Relaxed structures from a DFT study of these cases:
- dicarbonyl(cyclopentadienyl)cobalt adsorbed on a full inhibitor layer of bis(dimethylamino)dimethylsilane (bound by SiMe2(NMe2)2 + H* → SiC4H12N* + C2H7N; 2.1 per nm²) on amorphous SiO2 with 4.1 OH per nm²
- the reaction [C4H12NSi]* + CoCp(CO)2 → [C4H12NSi]Co(C5H5)(CO)* + CO (CoCp(CO)2 = dicarbonyl(cyclopentadienyl)cobalt) at a full inhibitor layer of bis(dimethylamino)dimethylsilane (bound by SiMe2(NMe2)2 + H* → SiC4H12N* + C2H7N; 2.1 per nm²) on amorphous SiO2 with 4.1 OH per nm²
- the reaction CoCp(CO)2 → Co(C5H5)(CO)* + CO (CoCp(CO)2 = dicarbonyl(cyclopentadienyl)cobalt) at a full inhibitor layer of bis(dimethylamino)dimethylsilane (bound by SiMe2(NMe2)2 + H* → SiC4H12N* + C2H7N; 2.1 per nm²) on amorphous SiO2 with 4.1 OH per nm²
- the reaction O-H* + CoCp(CO)2 → O-Co(CO)2* + CpH (CoCp(CO)2 = dicarbonyl(cyclopentadienyl)cobalt) at a full inhibitor layer of bis(dimethylamino)dimethylsilane (bound by SiMe2(NMe2)2 + H* → SiC4H12N* + C2H7N; 2.1 per nm²) on amorphous SiO2 with 4.1 OH per nm²
- dicarbonyl(cyclopentadienyl)cobalt adsorbed on a full inhibitor layer of bis(dimethylamino)dimethylsilane (bound by SiMe2(NMe2)2 + H* → SiC4H12N* + C2H7N; 2.1 per nm²), less one molecule per cell, on amorphous SiO2 with 4.1 OH per nm²
- the reaction [C4H12NSi]* + CoCp(CO)2 → [C4H12NSi]Co(C5H5)(CO)* + CO (CoCp(CO)2 = dicarbonyl(cyclopentadienyl)cobalt) at a full inhibitor layer of bis(dimethylamino)dimethylsilane (bound by SiMe2(NMe2)2 + H* → SiC4H12N* + C2H7N; 2.1 per nm²), less one molecule per cell, on amorphous SiO2 with 4.1 OH per nm²
- the reaction O-H* + CoCp(CO)2 → O-Co(CO)2* + CpH (CoCp(CO)2 = dicarbonyl(cyclopentadienyl)cobalt) at a full inhibitor layer of bis(dimethylamino)dimethylsilane (bound by SiMe2(NMe2)2 + H* → SiC4H12N* + C2H7N; 2.1 per nm²), less one molecule per cell, on amorphous SiO2 with 4.1 OH per nm²
- the reaction CoCp(CO)2 → Co(C5H5)(CO)* + CO (CoCp(CO)2 = dicarbonyl(cyclopentadienyl)cobalt) at a full inhibitor layer of bis(dimethylamino)dimethylsilane (bound by SiMe2(NMe2)2 + H* → SiC4H12N* + C2H7N; 2.1 per nm²), less one molecule per cell, on amorphous SiO2 with 4.1 OH per nm²

They can include metastable forms and reference structures, such as a clean host or a free molecule. Learned potentials proposed many of the starting structures, and made any amorphous part.

A slab (C14CoH44N3O62Si32), relaxed in r2SCAN+rVV10 with the first 34 atoms held:
156
Lattice="12.0481 0 0 -0.1842 12.0409 0 0 0 30" pbc="T T F"
H 6.495 8.504 6
H 1.397 2.37 6.221
H 5.891 4.253 6.189
H 11.44 11.547 6.235
O 0.269 11.591 6.618
O 0.771 2.226 6.933
O 8.161 3.645 7.092
H 10.633 4.226 7.212
Si 6.606 3.958 7.436
Si 6.571 8.685 7.449
Si 0.771 0.764 7.654
O 7.192 10.182 7.744
H 2.94 4.14 7.884
Si 9.444 3.98 8.027
O 5.941 2.668 8.148
O 7.549 7.546 8.092
O 5.076 8.57 8.086
O 2.237 0.405 8.21
O 6.488 5.182 8.481
O 9.145 0.083 8.704
O 11.695 0.874 8.784
O 9.067 5.368 8.81
O 3.884 10.753 8.875
O 9.703 2.679 8.951
Si 7.654 6.183 8.968
Si 7.948 10.878 9.001
Si 3.326 0.06 9.346
Si 10.2 1.178 9.301
Si 4.285 9.267 9.312
O 8.806 9.659 9.647
O 2.968 8.441 9.835
O 6.863 11.426 10.101
O 5.329 9.28 10.562
O 2.308 11.819 10.685
Si 3.018 4.308 9.332
O 3.008 5.901 9.487
O 4.472 1.166 9.663
Si 5.366 2.516 9.666
O 4.385 3.748 9.99
O 1.8 3.618 10.15
O 7.313 6.462 10.521
Si 2.839 7.032 10.599
O 6.555 2.634 10.783
O 10.345 1.087 10.9
Si 9.188 9.489 11.222
O 1.406 6.796 11.331
O 10.659 10.052 11.498
O 11.748 3.26 11.559
O 4.124 7.047 11.604
Si 1.319 3.326 11.67
O 9.019 7.97 11.731
Si 7.095 11.487 11.712
Si 10.493 2.323 11.932
O 9.073 3.164 11.854
Si 4.97 8.412 11.925
O 7.975 0.857 12.023
Si 7.609 2.419 11.997
Si 7.671 7.097 11.957
Si 2.004 0.307 12.124
O 8.143 10.343 12.096
O 2.004 1.94 12.188
O 0.3 11.882 12.315
O 6.407 7.968 12.519
O 1.709 4.576 12.659
O 5.844 11.372 12.733
Si 1.169 6.114 12.798
Si 11.441 10.641 12.781
O 4.001 9.271 12.887
O 7.973 5.966 13.051
O 0.345 9.409 13.225
O 2.725 11.614 13.247
O 10.771 1.805 13.421
O 11.715 6.085 13.43
O 7.083 2.766 13.487
H 9.319 3.886 13.668
O 1.924 7.185 13.779
H 4.885 5.337 13.866
O 10.435 11.243 13.919
Si 3.359 10.303 13.965
Si 1.139 8.525 14.326
Si 5.942 11.342 14.389
Si 10.315 0.705 14.521
O 9.269 4.264 14.557
Si 8.534 5.718 14.551
O 8.756 1.02 14.791
H 2.808 1.557 14.767
H 1.105 2.057 14.786
O 7.169 10.403 14.811
Si 7.391 1.898 14.86
H 4.942 3.877 14.85
C 4.72 4.945 14.874
O 9.681 6.813 14.943
O 2.282 9.512 14.897
O 4.533 10.781 14.943
O 6.216 0.797 14.979
Si 11.283 6.549 14.958
H 5.616 8.087 15.025
H 3.658 5.069 15.101
O -0.011 7.964 15.315
C 1.988 1.902 15.405
O 7.374 5.761 15.648
H 2.288 2.879 15.807
O 11.13 0.928 15.872
C 5.389 7.701 16.021
O 11.759 5.482 16.056
Si 5.759 5.883 16.091
O 7.268 2.808 16.175
H 7.733 3.65 16.186
H 4.337 7.912 16.23
Co 8.029 9.772 16.181
N 1.719 0.927 16.444
H 11.518 10.187 16.42
H 3.743 0.406 16.693
H 5.982 8.289 16.732
H 9.977 3.817 16.908
Si 0.165 0.486 17.033
H 4.703 3.438 17.151
C 8.823 8.658 17.224
C 2.873 0.689 17.295
C -0.122 10.685 17.302
C 8.266 10.965 17.338
H 2.411 4.74 17.416
H 0.853 10.237 17.5
H 1.342 3.336 17.571
N 5.543 5.293 17.678
Si 0.073 5.486 17.682
H 1.487 7.488 17.676
H 8.726 4.739 17.775
H 3.145 1.579 17.883
C 9.664 4.173 17.89
C 1.522 4.351 17.921
O 9.308 7.911 17.947
C 5.116 3.948 18.021
H 2.492 11.915 17.995
H 11.275 10.445 18.147
O 8.411 11.79 18.123
H 11.905 7.929 18.183
C 0.627 7.164 18.268
H 5.948 3.34 18.395
H 11.639 2.41 18.527
H 9.442 3.295 18.51
N 10.69 5.002 18.488
C 11.742 1.329 18.626
H 6.404 7.004 18.554
H 4.34 3.984 18.795
C 6.061 6.006 18.83
H 10.799 0.931 19.006
H 1.754 4.292 18.989
H 6.908 5.475 19.285
H 0.957 7.121 19.309
H 0.461 1.139 19.383
H 5.288 6.117 19.601
C 10.379 5.386 19.846
H 9.43 5.939 19.894
H 11.155 6.03 20.26
H 10.285 4.507 20.499

A slab (C19CoH50N3O62Si32), relaxed in r2SCAN+rVV10 with the first 34 atoms held:
167
Lattice="12.0481 0 0 -0.1842 12.0409 0 0 0 30" pbc="T T F"
H 6.495 8.504 6
H 1.397 2.37 6.221
H 5.891 4.253 6.189
H 11.44 11.547 6.236
O 0.269 11.591 6.618
O 0.771 2.226 6.933
O 8.161 3.645 7.092
H 10.633 4.226 7.212
Si 6.606 3.958 7.436
Si 6.571 8.685 7.449
Si 0.771 0.764 7.654
O 7.192 10.182 7.744
H 2.94 4.14 7.884
Si 9.444 3.98 8.027
O 5.941 2.668 8.148
O 7.549 7.546 8.092
O 5.076 8.57 8.086
O 2.237 0.405 8.21
O 6.488 5.182 8.481
O 9.145 0.083 8.704
O 11.695 0.874 8.784
O 9.067 5.368 8.81
O 3.884 10.753 8.875
O 9.703 2.679 8.951
Si 7.654 6.183 8.968
Si 7.948 10.878 9.001
Si 3.326 0.06 9.346
Si 10.2 1.178 9.301
Si 4.285 9.267 9.312
O 8.806 9.659 9.647
O 2.968 8.441 9.835
O 6.863 11.426 10.101
O 5.329 9.28 10.562
O 2.308 11.819 10.685
Si 2.989 4.304 9.333
O 2.965 5.898 9.495
O 4.472 1.167 9.664
Si 5.355 2.527 9.666
O 4.361 3.751 9.984
O 1.772 3.605 10.148
O 7.308 6.476 10.512
Si 2.828 7.035 10.605
O 6.523 2.669 10.8
O 10.368 1.108 10.9
Si 9.207 9.49 11.212
O 1.407 6.813 11.366
O 10.69 10.037 11.445
O 11.747 3.27 11.628
O 4.133 7.041 11.589
Si 1.314 3.326 11.68
O 9.024 7.981 11.731
Si 7.126 11.505 11.706
O 9.062 3.185 11.78
Si 4.988 8.398 11.917
O 7.979 0.885 11.956
Si 10.462 2.349 11.95
Si 7.622 2.452 11.977
Si 7.692 7.079 11.952
Si 2.018 0.318 12.126
O 8.189 10.37 12.116
O 2.018 1.947 12.198
O 0.32 11.878 12.32
O 6.421 7.947 12.523
O 1.746 4.579 12.65
Si 11.487 10.604 12.728
Si 1.196 6.106 12.828
O 5.924 11.357 12.785
O 4.015 9.267 12.867
O 8.043 5.916 12.992
O 0.413 9.373 13.123
O 2.774 11.639 13.229
O 10.708 1.757 13.424
O 7.117 2.728 13.494
H 4.858 5.682 13.507
O 11.769 6.052 13.514
O 1.968 7.174 13.804
Si 3.367 10.305 13.93
O 10.457 11.15 13.876
H 5.221 4.027 13.985
C 4.821 4.978 14.34
Si 1.171 8.53 14.283
Si 5.916 11.364 14.432
Si 10.274 0.605 14.469
Si 8.557 5.778 14.527
O 8.672 0.776 14.647
H 2.207 2.752 14.581
H 3.765 4.836 14.587
H 7.925 10.328 14.611
O 9.318 4.371 14.736
Si 7.436 1.819 14.833
O 9.684 6.921 14.842
O 2.284 9.538 14.863
O 4.534 10.745 14.931
O 6.163 0.827 14.992
H 0.502 2.876 15.044
Si 11.269 6.625 14.983
O 7.053 10.33 15.024
O -0.003 8.043 15.274
C 1.501 2.618 15.405
H 8.926 3.783 15.411
H 3.604 1.094 15.511
O 7.303 6.009 15.507
H 5.049 8.005 15.693
Si 5.721 5.662 15.803
O 10.94 0.807 15.897
N 1.545 1.239 15.869
O 7.688 2.756 16.108
H 4.477 3.069 16.134
H 9.809 9.857 16.109
H 1.769 3.34 16.188
O 11.65 5.669 16.219
C 2.879 0.846 16.29
H 6.986 3.448 16.447
C 4.917 7.204 16.426
H 0.42 10.282 16.516
H 2.747 11.815 16.463
H 3.844 7.071 16.58
Si 0.24 0.675 16.843
N 5.852 4.388 17.021
C 9.198 9.828 17.003
C 4.821 3.356 17.125
H 8.593 7.666 17.062
Co 7.154 10.164 17.053
H 3.204 1.343 17.217
H 2.395 5.426 17.178
H 9.397 5.19 17.436
H 5.359 7.572 17.353
C 0.373 10.971 17.358
C 8.549 8.649 17.501
C 5.538 10.447 17.509
H 5.238 2.464 17.603
H 3.96 3.69 17.711
H 9.306 11.94 17.742
Si 0.061 5.868 17.805
H 0.848 8.227 17.857
H 1.314 10.887 17.907
C 8.933 10.936 17.857
H 11.144 8.155 18.041
O 4.479 10.599 17.962
H 11.622 10.63 18.018
H 11.67 2.736 18.093
C 1.788 5.219 18.063
H 1.799 4.142 18.236
C 11.955 1.711 18.345
C 6.269 4.848 18.348
H 7.007 5.644 18.256
C 0.031 7.655 18.299
C 9.601 4.918 18.473
H 9.175 3.92 18.642
C 7.797 9.052 18.623
N 11.023 4.909 18.726
C 8.02 10.469 18.836
H 11.149 1.274 18.942
H 6.719 4.023 18.908
H 5.416 5.229 18.923
H 2.27 5.712 18.911
H 0.794 1.752 18.985
H 9.07 5.627 19.127
H 7.156 8.428 19.228
H 0.143 7.709 19.388
H 7.572 11.057 19.623
C 11.333 4.592 20.105
H 0.364 4.566 20.264
H 10.938 3.603 20.366
H 10.901 5.321 20.808
O 4.191 10.815 22.76
C 3.242 10.883 23.362

A slab (C18CoH50N3O61Si32), relaxed in r2SCAN+rVV10 with the first 34 atoms held:
165
Lattice="12.0481 0 0 -0.1842 12.0409 0 0 0 30" pbc="T T F"
H 6.495 8.504 6
H 1.397 2.37 6.221
H 5.891 4.253 6.189
H 11.44 11.547 6.235
O 0.269 11.591 6.618
O 0.771 2.226 6.933
O 8.161 3.645 7.092
H 10.633 4.226 7.212
Si 6.606 3.958 7.436
Si 6.571 8.685 7.449
Si 0.771 0.764 7.654
O 7.192 10.182 7.744
H 2.94 4.14 7.884
Si 9.444 3.98 8.027
O 5.941 2.668 8.148
O 7.549 7.546 8.092
O 5.076 8.57 8.086
O 2.237 0.405 8.21
O 6.488 5.182 8.481
O 9.145 0.083 8.704
O 11.695 0.874 8.784
O 9.067 5.368 8.81
O 3.884 10.753 8.875
O 9.703 2.679 8.951
Si 7.654 6.183 8.968
Si 7.948 10.878 9.001
Si 3.326 0.06 9.346
Si 10.2 1.178 9.301
Si 4.285 9.267 9.312
O 8.806 9.659 9.647
O 2.968 8.441 9.835
O 6.863 11.426 10.101
O 5.329 9.28 10.562
O 2.308 11.819 10.685
Si 2.988 4.304 9.333
O 2.965 5.898 9.495
O 4.472 1.167 9.664
Si 5.355 2.527 9.666
O 4.36 3.751 9.983
O 1.772 3.605 10.148
O 7.308 6.476 10.512
Si 2.828 7.035 10.604
O 6.523 2.669 10.799
O 10.367 1.108 10.9
Si 9.207 9.49 11.212
O 1.406 6.812 11.365
O 10.69 10.037 11.445
O 11.746 3.269 11.628
O 4.133 7.041 11.588
Si 1.313 3.325 11.68
O 9.024 7.981 11.731
Si 7.125 11.505 11.706
O 9.062 3.185 11.779
Si 4.988 8.397 11.917
O 7.978 0.886 11.956
Si 10.461 2.348 11.95
Si 7.621 2.453 11.977
Si 7.692 7.079 11.952
Si 2.018 0.318 12.126
O 8.189 10.37 12.116
O 2.017 1.947 12.197
O 0.32 11.878 12.32
O 6.421 7.946 12.523
O 1.745 4.579 12.65
Si 11.487 10.604 12.729
Si 1.194 6.106 12.826
O 5.924 11.356 12.786
O 4.015 9.267 12.867
O 8.044 5.916 12.992
O 0.412 9.373 13.126
O 2.773 11.638 13.229
O 10.706 1.756 13.425
O 7.116 2.729 13.493
H 4.841 5.688 13.513
O 11.767 6.053 13.511
O 1.967 7.173 13.802
Si 3.367 10.304 13.931
O 10.456 11.15 13.877
H 5.22 4.032 13.978
C 4.816 4.977 14.342
Si 1.171 8.529 14.284
Si 5.914 11.365 14.432
Si 10.271 0.605 14.469
Si 8.556 5.775 14.526
O 8.669 0.776 14.645
H 2.206 2.747 14.578
H 3.763 4.825 14.595
H 7.925 10.335 14.618
O 9.317 4.368 14.733
Si 7.434 1.821 14.833
O 9.682 6.919 14.845
O 2.283 9.537 14.863
O 4.532 10.746 14.931
O 6.159 0.83 14.991
H 0.496 2.864 15.022
Si 11.268 6.622 14.982
O 7.051 10.334 15.028
O -0.004 8.04 15.275
C 1.492 2.613 15.395
H 8.927 3.782 15.411
H 3.6 1.094 15.511
O 7.303 6.004 15.506
H 5.024 7.995 15.678
Si 5.72 5.659 15.804
O 10.934 0.807 15.9
N 1.539 1.234 15.863
O 7.686 2.756 16.108
H 4.487 3.057 16.127
H 9.803 9.838 16.122
H 1.748 3.339 16.178
O 11.65 5.663 16.215
C 2.873 0.845 16.288
H 6.984 3.447 16.45
C 4.922 7.204 16.427
H 0.413 10.276 16.511
H 2.743 11.814 16.462
H 3.855 7.066 16.616
Si 0.237 0.671 16.841
N 5.848 4.385 17.022
C 9.189 9.815 17.014
C 4.819 3.351 17.121
H 8.565 7.659 17.073
Co 7.149 10.172 17.057
H 3.195 1.342 17.216
H 2.389 5.424 17.19
H 5.389 7.59 17.335
H 9.384 5.204 17.431
C 0.369 10.965 17.353
C 8.528 8.642 17.512
C 5.537 10.476 17.516
H 5.234 2.462 17.607
H 3.951 3.684 17.696
Si 0.052 5.857 17.804
H 9.313 11.926 17.752
H 0.835 8.219 17.869
H 1.312 10.881 17.899
C 8.931 10.926 17.866
H 11.129 8.142 18.032
O 4.48 10.64 17.97
H 11.62 10.625 18.016
H 11.661 2.724 18.097
C 1.777 5.208 18.069
H 1.789 4.129 18.231
C 11.959 1.703 18.347
H 6.996 5.642 18.264
C 0.015 7.644 18.301
C 6.255 4.846 18.352
C 9.587 4.927 18.467
H 9.146 3.935 18.635
C 7.777 9.052 18.631
N 11.008 4.897 18.717
C 8.01 10.468 18.843
H 6.701 4.022 18.916
H 5.399 5.23 18.92
H 2.253 5.693 18.924
H 11.165 1.259 18.954
H 0.805 1.753 18.977
H 9.066 5.643 19.122
H 7.127 8.434 19.233
H 0.112 7.697 19.391
H 7.562 11.06 19.626
C 11.314 4.571 20.095
H 0.344 4.52 20.252
H 10.898 3.59 20.355
H 10.9 5.307 20.801

A slab (C19CoH50N3O62Si32), relaxed in r2SCAN+rVV10 with the first 34 atoms held:
167
Lattice="12.0481 0 0 -0.1842 12.0409 0 0 0 30" pbc="T T F"
H 6.495 8.504 6
H 1.397 2.37 6.221
H 5.891 4.253 6.189
H 11.44 11.547 6.235
O 0.269 11.591 6.618
O 0.771 2.226 6.933
O 8.161 3.645 7.092
H 10.633 4.226 7.212
Si 6.606 3.958 7.436
Si 6.571 8.685 7.449
Si 0.771 0.764 7.654
O 7.192 10.182 7.744
H 2.94 4.14 7.884
Si 9.444 3.98 8.027
O 5.941 2.668 8.148
O 7.549 7.546 8.092
O 5.076 8.57 8.086
O 2.237 0.405 8.21
O 6.488 5.182 8.481
O 9.145 0.083 8.704
O 11.695 0.874 8.784
O 9.067 5.368 8.81
O 3.884 10.753 8.875
O 9.703 2.679 8.951
Si 7.654 6.183 8.968
Si 7.948 10.878 9.001
Si 3.326 0.06 9.346
Si 10.2 1.178 9.301
Si 4.285 9.267 9.312
O 8.806 9.659 9.647
O 2.968 8.441 9.835
O 6.863 11.426 10.101
O 5.329 9.28 10.562
O 2.308 11.819 10.685
Si 2.988 4.302 9.333
O 2.961 5.895 9.496
O 4.472 1.167 9.664
Si 5.355 2.527 9.665
O 4.361 3.751 9.984
O 1.773 3.597 10.147
O 7.303 6.481 10.508
Si 2.828 7.034 10.603
O 6.526 2.669 10.795
O 10.369 1.107 10.901
Si 9.208 9.492 11.212
O 1.407 6.814 11.365
O 10.689 10.043 11.45
O 11.751 3.265 11.635
O 4.135 7.04 11.585
Si 1.318 3.32 11.681
O 9.027 7.981 11.727
Si 7.125 11.504 11.707
O 9.064 3.183 11.779
Si 7.696 7.078 11.946
Si 4.992 8.394 11.916
O 7.978 0.885 11.957
Si 10.463 2.346 11.954
Si 7.623 2.453 11.973
Si 2.022 0.314 12.13
O 8.187 10.368 12.116
O 2.023 1.943 12.202
O 0.324 11.874 12.332
O 6.425 7.941 12.523
O 1.755 4.578 12.643
Si 11.481 10.607 12.738
Si 1.201 6.103 12.825
O 5.928 11.355 12.792
O 4.024 9.261 12.873
O 8.058 5.904 12.968
O 0.398 9.371 13.141
O 2.783 11.631 13.227
O 10.703 1.754 13.429
H 4.875 5.656 13.438
O 7.108 2.734 13.485
O 11.777 6.04 13.516
O 1.971 7.174 13.799
Si 3.375 10.3 13.934
O 10.445 11.154 13.882
H 5.207 4.006 13.956
C 4.821 4.971 14.286
Si 1.172 8.525 14.288
Si 5.914 11.374 14.438
Si 10.26 0.609 14.476
H 3.762 4.852 14.529
Si 8.566 5.761 14.502
H 2.146 2.815 14.58
H 7.937 10.375 14.638
O 8.657 0.793 14.651
O 9.324 4.354 14.718
Si 7.42 1.836 14.832
O 9.688 6.908 14.827
O 2.287 9.534 14.863
O 4.539 10.74 14.939
O 6.147 0.841 14.991
H 0.439 2.896 15.048
Si 11.272 6.61 14.985
O 7.065 10.366 15.051
O 0.006 8.024 15.283
H 3.571 1.143 15.434
C 1.443 2.644 15.399
H 8.935 3.784 15.409
O 7.304 5.993 15.47
H 4.99 7.987 15.541
Si 5.712 5.669 15.747
N 1.513 1.25 15.819
O 10.912 0.801 15.914
O 7.661 2.783 16.101
H 4.47 3.079 16.079
H 9.805 9.72 16.097
C 2.86 0.876 16.219
H 1.701 3.346 16.205
O 11.636 5.652 16.222
C 4.916 7.232 16.329
H 6.952 3.471 16.445
H 0.318 10.263 16.448
H 2.749 11.845 16.382
H 3.855 7.091 16.547
Si 0.239 0.663 16.821
H 8.393 7.58 16.885
N 5.812 4.417 16.989
C 9.195 9.674 16.991
H 3.189 1.367 17.147
C 4.759 3.402 17.077
Co 7.191 10.19 17.082
H 5.4 7.665 17.205
H 2.351 5.48 17.298
C 0.381 10.946 17.294
H 9.321 5.293 17.41
C 8.444 8.521 17.404
H 5.135 2.529 17.616
H 3.871 3.775 17.595
C 5.631 10.681 17.569
H 1.369 10.83 17.745
Si -0.014 5.842 17.826
H 0.731 8.215 17.892
C 9.025 10.728 17.926
H 9.483 11.702 17.889
H 11.693 10.617 18.028
O 4.606 10.975 18.026
H 11.673 2.695 18.105
C 1.708 5.212 18.14
H 11.027 8.113 18.052
H 6.932 5.689 18.242
C 11.995 1.678 18.344
H 1.738 4.128 18.258
C 6.168 4.915 18.321
C -0.081 7.629 18.324
C 9.5 4.996 18.445
H 9 4.034 18.605
C 7.738 8.892 18.562
N 10.918 4.873 18.7
C 7.317 1.391 18.772
H 5.295 5.339 18.833
H 0.86 1.737 18.945
H 6.564 4.103 18.936
C 8.077 10.263 18.878
H 11.224 1.227 18.974
H 2.136 5.67 19.035
H 9.023 5.742 19.1
H 7.048 8.279 19.124
O 8.339 1.518 19.237
H 0.012 7.683 19.413
H 7.689 10.816 19.719
C 11.192 4.502 20.074
H 0.216 4.378 20.236
H 10.711 3.546 20.31
H 10.82 5.249 20.792

A slab (C12H45N3O60Si32), relaxed in r2SCAN+rVV10 with the first 34 atoms held:
152
Lattice="12.0481 0 0 -0.1842 12.0409 0 0 0 27.5" pbc="T T F"
H 6.495 8.504 6
H 1.397 2.37 6.221
H 5.891 4.253 6.189
H 11.44 11.547 6.235
O 0.269 11.591 6.618
O 0.771 2.226 6.933
O 8.161 3.645 7.092
H 10.633 4.226 7.212
Si 6.606 3.958 7.436
Si 6.571 8.685 7.449
Si 0.771 0.764 7.654
O 7.192 10.182 7.743
H 2.94 4.14 7.884
Si 9.444 3.98 8.027
O 5.941 2.668 8.148
O 7.549 7.546 8.092
O 5.076 8.57 8.086
O 2.237 0.405 8.21
O 6.488 5.182 8.481
O 9.145 0.083 8.704
O 11.695 0.874 8.784
O 9.067 5.368 8.81
O 3.884 10.753 8.875
O 9.703 2.679 8.951
Si 7.654 6.183 8.968
Si 7.948 10.878 9
Si 3.326 0.06 9.347
Si 10.2 1.178 9.301
Si 4.285 9.267 9.312
O 8.806 9.659 9.647
O 2.968 8.441 9.835
O 6.863 11.426 10.101
O 5.329 9.28 10.562
O 2.308 11.819 10.685
Si 3.02 4.299 9.335
O 3.024 5.894 9.472
O 4.476 1.162 9.663
Si 5.37 2.513 9.666
O 4.389 3.743 9.993
O 1.811 3.611 10.17
O 7.317 6.459 10.523
Si 2.851 7.025 10.582
O 6.561 2.629 10.782
O 10.336 1.07 10.902
Si 9.191 9.476 11.215
O 1.41 6.8 11.288
O 10.675 10.017 11.455
O 11.741 3.231 11.557
O 4.134 7.038 11.591
Si 1.308 3.32 11.686
O 9.012 7.968 11.743
Si 7.091 11.487 11.705
Si 10.493 2.296 11.946
O 9.076 3.144 11.869
Si 4.971 8.405 11.92
O 7.97 0.851 12.028
Si 7.605 2.415 12.005
Si 7.669 7.084 11.966
Si 2.003 0.3 12.132
O 8.15 10.343 12.106
O 1.991 1.936 12.227
O 0.298 11.864 12.314
O 6.409 7.967 12.518
O 1.651 4.592 12.662
Si 1.126 6.14 12.749
Si 11.431 10.619 12.749
O 5.842 11.362 12.722
O 3.994 9.266 12.87
O 7.965 5.954 13.059
O 0.323 9.404 13.242
O 11.639 6.205 13.284
O 2.721 11.609 13.262
O 10.779 1.775 13.438
O 7.067 2.764 13.49
H 9.329 3.863 13.621
H 4.91 5.525 13.688
O 1.888 7.176 13.761
O 10.339 11.203 13.813
Si 3.358 10.283 13.961
Si 1.119 8.514 14.337
H 7.894 10.256 14.284
Si 5.931 11.331 14.381
Si 10.277 0.646 14.487
H 4.915 3.985 14.541
O 9.288 4.219 14.519
Si 8.537 5.66 14.551
C 4.71 5.052 14.653
O 8.724 0.989 14.761
Si 7.371 1.888 14.862
H 3.643 5.177 14.855
Si 11.27 6.537 14.865
O 2.288 9.482 14.886
O 7.131 10.365 14.861
O 4.539 10.747 14.94
O 6.192 0.787 14.958
O 9.668 6.759 14.971
H 5.818 8.148 15.109
O -0.029 7.934 15.323
O 7.361 5.615 15.639
O 11.852 5.358 15.763
O 11.102 0.694 15.858
Si 5.728 5.851 15.981
C 5.485 7.685 16.039
H 7.522 3.714 16.148
H 1.706 0.698 16.245
O 7.281 2.779 16.19
H 4.429 7.929 16.181
H 10.107 9.591 16.223
H 1.79 3.289 16.332
H 0.231 2.578 16.714
H 2.607 11.401 16.651
H 4.292 3.498 16.757
H 6.049 8.166 16.841
H 8.827 10.681 16.771
C 9.824 10.299 17.004
C 1.73 11.963 16.982
C 0.994 3.264 17.082
N 0.592 11.068 17.115
H 2.524 6.039 17.181
Si 11.037 11.698 17.157
Si 0.322 4.97 17.293
H 10.095 3.43 17.394
N 5.392 5.13 17.491
H 9.07 4.852 17.637
H 1.779 9.404 17.558
C 4.699 3.874 17.694
H 1.319 7.203 17.732
C 1.644 6.166 17.819
H 2.18 0.415 17.931
H 9.741 9.747 17.943
H 1.414 2.859 18.005
H 0.071 9.228 17.984
C 0.906 9.931 17.96
H 5.371 3.105 18.094
C 9.864 4.239 18.09
H 3.866 4.003 18.399
N 11.047 5.031 18.382
H 6.52 6.571 18.527
H 9.791 1.027 18.624
C 10.822 0.665 18.668
C 5.983 5.639 18.712
H 10.034 6.868 18.721
H 11.474 1.533 18.779
H 1.963 5.992 18.849
H 9.454 3.792 19.004
H 1.148 10.22 18.996
H 6.697 4.923 19.142
C 10.745 6.182 19.208
H 11.652 6.741 19.44
H 5.214 5.838 19.471
H 10.919 0.054 19.57
H 10.295 5.865 20.157
